crystal & case & method & remark & result \\
\hline
Ir(111) with a quarter monolayer of O adsorbed at fcc hollows in a (2×2) pattern & P atom (bonded to 3 H, and to Ir of the surface) of intact adsorbed PH3, surface coverage 0.98 nm⁻² & r2SCAN+rVV10 & at best metastable, as a reacted form is lower & bond length P-H 1.41 Å; bond length P-Ir (to the surface) 2.24 Å; height above the adsorbate-free surface's top heavy atom 1.1 Å \\
clean InP(110) surface & surface P atom (bonded to H and 3 In; 0.4 Å below the adsorbate-free surface's top heavy atom) beside reacted HCl (split into Cl (on In) and H (on P)), surface coverage 0.68 nm⁻² & r2SCAN+rVV10 & other products may be lower & bond length P-H 1.41 Å; shortest bond length P-In 2.56 Å; longest bond length P-In 2.61 Å \\